Simulation summary

DFT-r2SCAN predicts that a (001) slab of BCsH4 (thickness ≈ 14 Å, indices referred to the ordered cell, Cl substituted for the outermost H) has an electron affinity of 2.9 eV.
HISS predicts that the (100) surface of AsBa2BiHg (Cmc2_1) (9.6 Å thin film) has an electron affinity of 2.9 eV.
vdW-DF3-opt2 predicts that the (10-10) surface of AlO3Si (P-31m) (16.4 Å thin film) has an electron affinity of 2.5 eV.
DFT-HSE06 predicts that the (100) surface of As2Ga4NP (I-42m) (13.3 Å thin film) has an electron affinity of 4.3 eV.
DFT (LDA) gives the (110) surface of B4CO4 (I-4) (8.1 Å film) an electron affinity of 3.3 eV.
r²SCAN+D3(BJ) predicts that the (11-20) surface of Al2GaN2P (P3m1) (8.3 Å thin film) has an electron affinity of 4.0 eV.
HISS gives the (11-20) surface of Hg2Zn2S3Te (P3m1) (8.1 Å film) an electron affinity of 3.9 eV.
optB88-vdW gives the (10-11) surface of SrMn2F6 (P-31m) (10.5 Å film) an electron affinity of 2.4 eV.